Formula & Case & Functional & Remark & Result \\
\hline
reaction Al(C2H5)(Cp)* → Al(C2H5)* + (Cp)* on Al/Ru-terminated RuAl(110) & - & r2SCAN+rVV10//rev-vdW-DF2 & the same calculation in rev-vdW-DF2 missed its lab check; an adsorbate's ring lies on the surface, and has nearly left its metal; the slab's lower magnetic state isn't used & forward barrier Ea,fwd, referenced to the adsorbed reactant 0.16 eV \\
dissociation of adsorbed RhH(PF3)4 into adsorbed Rh(PF3)4 and H on CO-precovered Rh(111) (5.7 CO per nm²) & 1.57 nm² of surface per periodic cell & optB88-vdW//rev-vdW-DF2 & the same calculation in rev-vdW-DF2 missed its lab check on clean surfaces' barriers & forward barrier Ea,fwd, referenced to the adsorbed reactant 0.20 eV \\
Si3H8* → SiH3SiH2SiH2* + H* on Ni/Si-terminated NiSi(111) with 2.6 preadsorbed PF3 per nm² & 1.16 nm² of surface per periodic cell & r2SCAN+rVV10//rev-vdW-DF2 & the same calculation in rev-vdW-DF2 missed its lab check on clean surfaces' barriers; an adsorbed state may be short-lived & forward barrier Ea,fwd, referenced to the adsorbed reactant 0.18 eV \\
the reaction Mo((CH3)3CN)2(N(CH3)2)2* → Mo((CH3)3CN)(N(CH3)2)2* + (CH3)3CN* on Mo(321) precovered with 5.4 Si per nm² & 1.67 nm² cell & r2SCAN+rVV10//rev-vdW-DF2 & the same calculation in rev-vdW-DF2 missed its lab check on clean surfaces' barriers & forward barrier Ea,fwd, referenced to the adsorbed reactant 0.88 eV; Ea,app (from the gas-phase reactant) -2.47 eV \\